{"compound": "monoclinic ordered Sn0.5Si0.5O2", "space_group": "Cc, monoclinic", "system": "under uniaxial strain of +2.4% in the [010] direction, other dimensions fixed", "method": "MACE-MPA-0+D3(BJ) (machine-learned potential)", "energy relative to the unstrained structure [meV/atom]": 1.449, "tension-positive uniaxial stress [GPa]": 1.163}
{"compound": "orthorhombic ordered In0.5Ga0.5Te", "space_group": "I222, orthorhombic", "system": "(100) biaxial strain, ε = -1%", "method": "WC", "energy relative to the unstrained structure [meV/atom]": 0.915, "avg. in-plane stress (+ = tension) [GPa]": -0.511}
{"compound": "tetragonal Ba2HfReO6 (barium hafnium rhenium oxide)", "space_group": "P4/mmm, tetragonal", "system": "applied [110]–[001] shear of +3.38%", "method": "PET-OMat-S (machine-learned potential)", "energy relative to the unstrained structure [meV/atom]": 3.819, "shear stress component [GPa]": 2.586}
{"compound": "monoclinic MgSn3Zn2O6 (magnesium tin zinc oxide)", "space_group": "Pm, monoclinic", "system": "(001) biaxial strain, ε = -1%", "method": "PBE+D3(BJ)", "energy relative to the unstrained structure [meV/atom]": 1.189, "avg. in-plane stress (+ = tension) [GPa]": -1.084}
{"compound": "hexagonal ZrMn6Al3As3 (zirconium manganese aluminum arsenide)", "space_group": "P-6m2, hexagonal", "system": "(0001) biaxial strain, ε = +1.5%", "method": "PET-OMat-S (machine-learned potential)", "energy relative to the unstrained structure [meV/atom]": 6.748, "avg. in-plane stress (+ = tension) [GPa]": 4.792}
{"compound": "HfNbSe4 (hafnium niobium selenide)", "system": "2D sheet, uniaxial strain ε_yy = -0.5%, y in-plane and ⊥ shortest lattice vector", "method": "GGA-PBEsol", "energy relative to the unstrained structure [meV/atom]": 0.250, "2D uniaxial stress σ (positive in tension) [N/m]": -0.333}
{"compound": "orthorhombic ordered SrHf0.5Ti0.5O3", "space_group": "Amm2, orthorhombic", "system": "applied [001]–[100] shear of +2.4%", "method": "PET-MAD-S 1.6 (machine-learned potential)", "energy relative to the unstrained structure [meV/atom]": 1.939, "shear stress component [GPa]": 1.961}
{"compound": "rock-salt YN", "space_group": "Fm-3m, cubic", "system": "uniaxial strain ∥ [110]: -0.8%", "method": "RPBE", "energy relative to the unstrained structure [meV/atom]": 0.827, "tension-positive uniaxial stress [GPa]": -2.221}
{"compound": "zinc-blende SiGe", "space_group": "F-43m", "system": "-1% uniaxial strain along [111]", "method": "GFN1-xTB (tight binding)", "energy relative to the unstrained structure [meV/atom]": 0.855, "tension-positive uniaxial stress [GPa]": -1.230}
{"compound": "Cd5S3Se2", "space_group": "R3m", "system": "-0.5% biaxial strain in the (11-20) plane", "method": "PET-MAD-S 1.6 (machine-learned potential)", "energy relative to the unstrained structure [meV/atom]": 0.322, "avg. in-plane stress (+ = tension) [GPa]": -0.370}
{"compound": "Li2PtF6", "space_group": "P42/mnm", "system": "+3% biaxial strain in the (001) plane", "method": "PET-OMAD-S (machine-learned potential)", "energy relative to the unstrained structure [meV/atom]": 5.642, "avg. in-plane stress (+ = tension) [GPa]": 2.607}
{"compound": "In2GaAlO6", "space_group": "R3", "system": "+4.5% biaxial strain in the (10-10) plane", "method": "SevenNet-0+D3(BJ) (machine-learned potential)", "energy relative to the unstrained structure [meV/atom]": 34.58, "avg. in-plane stress (+ = tension) [GPa]": 10.47}
{"compound": "L10 FeNi", "system": "(001) biaxial strain, ε = +1%", "method": "EAM (force field)", "energy relative to the unstrained structure [meV/atom]": 0.750, "avg. in-plane stress (+ = tension) [GPa]": 0.988}
{"compound": "trigonal ordered In0.5Ga0.5As0.5Sb0.5", "space_group": "P3m1, trigonal", "system": "biaxially strained by +1.6% in the (10-10) plane, cell otherwise fixed", "method": "DFT-LDA", "remark": "doubtful", "energy relative to the unstrained structure [meV/atom]": 5.105}
{"compound": "cubic NiMn2Se4 (nickel manganese selenide)", "space_group": "Fd-3m, cubic", "system": "uniaxial strain ∥ [001]: +0.75%", "method": "SevenNet-0 (machine-learned potential)", "energy relative to the unstrained structure [meV/atom]": 0.213, "tension-positive uniaxial stress [GPa]": 0.498}
{"compound": "monoclinic ordered Sn0.125Ge0.75Si0.125", "space_group": "Cm, monoclinic", "system": "(001) biaxial strain, ε = +1.5%", "method": "PET-OMAD-S (machine-learned potential)", "energy relative to the unstrained structure [meV/atom]": 3.721, "avg. in-plane stress (+ = tension) [GPa]": 1.648}